Compound; Space group; System; Method; Remark; Result
CaMg3; Fm-3m; -; DFT-HSE06; -; "density of states within about 0.2 eV of the Fermi energy 0.449 states/eV per atom; Fermi-surface average of v_F 7.965 10⁵ m/s"
Cs3Au2Br; P4/mmm; -; DFT-PBEsol; -; "hole conductivity effective mass (directional harmonic mean) 0.323 m0; G_H 8.90 GPa; VRH Young's modulus 22.31 GPa; elastic stiffness constant C11 25.48 GPa; elastic stiffness constant C12 9.90 GPa"
Cs4AuBr3; Cmmm; -; LDA (VWN); doubtful; hole conductivity effective mass (directional harmonic mean) 2.135 m0
AgSn; Pmma; same cell size and shape as AgAl; PBEsol+D3(BJ); -; "density of states within about 0.2 eV of the Fermi energy 0.317 states/eV per atom; Fermi-surface average of v_F 10.56 10⁵ m/s"